Simulation summary

formula, symmetry, method, result
triclinic C6H6N4O4, P-1, DFT-HSE06, calculated energy gap 2.37 eV
tetragonal MgPd6Pt, P4/mmm, DFT-r2SCAN, "CIE 1976 lightness 85; color coordinate a* 1; CIELAB yellow-blue coordinate b* 5; CIE 1976 a,b chroma 5"
Ta8Zn, I4/mmm, DFT-r2SCAN, formation energy per atom 0.01 eV/atom
rhombohedral HgCd4S5, R3m, r²SCAN + spin-orbit coupling, spin-orbit-induced spin splitting in the valence band 7 meV; spin-splitting parameter α of the valence band 0.33 eV Å; spin splitting of the conduction band 0.00 meV; k-linear conduction-band spin-splitting coefficient 0.11 eV Å
orthorhombic BaAl4O7, Pmn21, r²SCAN shifted to the HSE06 gap, direct absorption onset at α = 1 μm⁻¹ 6.62 eV; calculated E_onset − E_g 0.56 eV; direct absorption onset at α = 10 μm⁻¹ 7.38 eV; direct absorption coefficient at 589 nm 0.00 per μm; ideal solar conversion efficiency of a 0.5 micron thick PV cell without phonon-assisted absorption 0.0 %
orthorhombic SrAg5Zn2, Immm, DFT-r2SCAN, first-neighbor distance r(Ag–Zn) 2.58 Å; first-neighbor distance r(Sr–Zn) 3.26 Å
orthorhombic AuGeSi, Amm2, DFT-r2SCAN, first-neighbor distance r(Ge–Si) 2.38 Å; first-neighbor distance r(Au–Si) 2.42 Å
orthorhombic NiRhVS4, Imma, DFT-r2SCAN, DOS at E_F 0.55 per eV per atom